When Cu3In2Ga in P6/mmm is calculated with DFT-r2SCAN, the calculated density is 7.80 g/cc, the ΔE vs. competing phases is 45 meV atom⁻¹, the cohesive energy is 3.27 eV atom⁻¹ and the density of states at the Fermi level is 0.30 per eV per atom.

When Sc2SbTe2 in No. 166 is calculated with r²SCAN+rVV10, the calculated density is 5.32 g/cc, the ΔE vs. competing phases is 147 meV atom⁻¹, the cohesive energy is 4.36 eV atom⁻¹ and the density of states at the Fermi level is 0.28 per eV per atom.

When Li5Hg3 in No. 193 is calculated with DFT-PBEsol, the calculated density is 7.21 g/cc and the density of states at the Fermi level is 0.40 per eV per atom.

We ran r²SCAN+rVV10 on beta-KTe in P63/mmc and found that its calculated density is 3.41 g/cc, its ΔE vs. competing phases is 17 meV atom⁻¹ and its cohesive energy is 2.71 eV atom⁻¹.

When Ag2HgGeF8 in No. 3 is calculated with r²SCAN+D4, the calculated density is 5.95 g/cc.

When Hg2P2Se6 in No. 2 is calculated with rev-vdW-DF2, the calculated density is 6.05 g/cc and the ΔE vs. competing phases is -15 meV atom⁻¹. In the lab, Hg2P2Se6 (monoclinic, C2/c) shows a density of 6.2 g/cm³ (calculated from X-ray cell).

We ran r²SCAN+rVV10 on SrPdP in P63/mmc and found that its calculated density is 5.72 g/cc, its ΔE vs. competing phases is -46 meV atom⁻¹, its cohesive energy is 4.43 eV atom⁻¹ and its density of states at the Fermi level is 0.47 per eV per atom.

When RbSbTe2 in No. 227 is calculated with r²SCAN+rVV10, the calculated density is 5.22 g/cc, the ΔE vs. competing phases is 45 meV atom⁻¹ and the cohesive energy is 2.72 eV atom⁻¹.

When TiAuAl in F-43m is calculated with DFT-PBEsol, the calculated density is 8.20 g/cc.

We ran r²SCAN+rVV10 on Cs2AgBiI6 in I4/m and found that its calculated density is 5.21 g/cc, its ΔE vs. competing phases is 9 meV atom⁻¹ and its cohesive energy is 2.60 eV atom⁻¹.

We ran r²SCAN+rVV10 on KNa2Nb3O9 in No. 158 and found that its calculated density is 4.57 g/cc, its ΔE vs. competing phases is 15 meV atom⁻¹ and its cohesive energy is 6.06 eV atom⁻¹.

We ran r²SCAN+rVV10 on TlAuS2 in I-42d and found that its calculated density is 7.74 g/cc, its ΔE vs. competing phases is 198 meV atom⁻¹, its cohesive energy is 3.12 eV atom⁻¹ and its density of states at the Fermi level is 0.03 per eV per atom.